According to MACE-MPA-0 (machine-learned potential), MgZn5S6 (#146) (remark: without LO-TO splitting) has a highest optical phonon frequency at Γ of 330 cm^-1.